formula & symmetry & case & theory & remark & result \\
\hline
a-InGaZnO4 (cooling rate 3 K/ps) & - & O atom (bonded to 3 In and 1 Zn at 1.90 to 2.45 Å), pristine, quenched model 7 & r2SCAN meta-GGA & such values missed their lab check; a learned potential made the glass & ¹⁷O quadrupolar coupling constant C_Q 2.85 MHz; asymmetry ηQ of the quadrupole coupling tensor 0.54 \\
rhodium metal & Fm-3m & Al_Rh at the (111) intrinsic stacking fault & RPBE on r2SCAN geometries & not checked against measurements & segregation energy at the site closest to the fault plane (negative = bound) -0.134 eV \\